When Fe5PtNi2 (space group I4/mmm) is calculated with PBEsol, the ΔHf is -0.04 eV per atom. When hexagonal Sc4InC2Pb (space group P-6m2, hexagonal) is calculated with PBEsol, the ΔHf is -0.64 eV per atom. When hexagonal HfCuSn (space group P6_3/mmc, hexagonal) is calculated with OFR2 (remark: doubtful: it includes the strain energy of another functional's geometry), the ΔHf is -0.28 eV per atom. When hexagonal HfPdGa (space group P-62m, hexagonal) is calculated with MACE-MPA-0 (machine-learned potential) (remark: doubtful: it relaxed to a cell whose proportions differ from the given one's by over 8%), the ΔHf is -0.72 eV per atom.